1. Ti3Si5C8 (P3m1, #156), P dopant on a Si site (site 1 of 5), 5% P-doped: AM05 (remark: doubtful: the moment doesn't fit the electron count, so bands are partly filled on this k-mesh) net spin moment of the cell 0.735 μB, largest spin moment on one atom 0.057 μB
2. GaAl6Sb7 (R3m, #160): r²SCAN lattice constant a 4.365 Å, lattice constant c 74.80 Å
3. TiNi7 (P-6m2), neutral He interstitial, 24-atom cell: BEEF-vdW density of states within about 0.4 eV of the Fermi level 1.369 states/eV per atom, spin polarisation near the Fermi level -14.32 %, net spin moment of the cell 2.397 μB, largest spin moment on one atom 0.226 μB
4. In5AlAs4Sb2 (P3m1, #156), neutral interstitial F, 36-atom cell, chemical potentials of the pure elements: SevenNet-0 (machine-learned potential) formation energy -2.6 eV